Calculated properties

crystal, space group, system, functional, result
ordered Sn0.2Ge0.8S0.8Te0.2, "R3m, no. 160", -, PET-OMAD-S (machine-learned potential), E_f -0.26 eV/atom
Fr2LiInCl6, "Fm-3m, no. 225", "neutral lithium self-interstitial (Li_i), relative to the pure elements, supercell of 30 atoms", PBEsol, E_form -0.51 eV